First-principles data

With r2SCAN, we obtain for the (10-10) surface plane of Bi1 O6 Ta1 Ti1 [P-31c, trigonal] (top layer Ti (out of TiTa), then a half-occupied layer of O, a half-occupied layer of O, Ta (out of TiTa) and Bi2O4) a tensile surface stress averaged over directions of -0.8 N/m.
With r2SCAN, we obtain for the (001) surface plane of RbCON4H [P-1, triclinic] (top layer O, then C) a tensile surface stress averaged over directions of 0.0 N/m.
With r2SCAN, we obtain for the (001) surface plane of Cu2 Si2 Y1 [I4/mmm, tetragonal] (top layer a half-occupied layer of Y, then Si) a tensile surface stress averaged over directions of 0.7 N/m.
Calculations on the (010) surface plane of Ag2 B1 S4 Sb1 [Pmn21, orthorhombic] (top layer 2 Ag, then 2 S) with r2SCAN yield a tensile surface stress averaged over directions of 0.0 N/m.